Computed values

Within DFT-PBE, a (010)-oriented surface of B₂FeNi (Pmc2₁, No. 26) (3.9 Å film) (remark: doubtful: it includes the strain energy of another functional's geometry) is found to have a surface energy of 2.61 J/m².

Within DFT-PBEsol, a (010)-oriented surface of Ag₃P₇Sn (P2₁/m, No. 11) (11.0 Å film) is found to have a surface energy of 0.98 J/m².

Within EAM (force field), a (111)-oriented surface of iron (Fe) (Fm3̄m, No. 225) (3.9 Å film) is found to have a surface energy of 2.16 J/m². Experiment gives Fe (phase not stated) a mean surface energy of 1.95 J/m² (crystal-vapour).

A (112̄0)-oriented surface of zinc germanium nitride (ZnGeN₂) (R3m, No. 160) (8.0 Å film) was studied in DFT (LDA) (remark: doubtful: it includes the strain energy of another functional's geometry), where its surface energy equals 1.55 J/m².

A (110)-oriented surface of CoFe₄ (I4/m, No. 87) (9.0 Å film) was studied in MEAM (force field), where its surface energy equals 2.44 J/m².

A (010)-oriented surface of Ge₂NiPt (P2₁/m, No. 11) (7.2 Å film) was studied in DFT-PBEsol, where its surface energy equals 1.54 J/m².

A (010)-oriented surface of scandium(III) selenide (Sc₂Se₃) (Pnma, No. 62) (7.6 Å film) was studied in DFT-r2SCAN (remark: doubtful: it includes the strain energy of another functional's geometry), where its surface energy equals 0.30 J/m².

A (112̄0)-oriented surface of CoPd (R3̄m, No. 166) (8.0 Å film) was studied in DFT-PBEsol (remark: doubtful: it includes the strain energy of another functional's geometry), where its surface energy equals 2.06 J/m².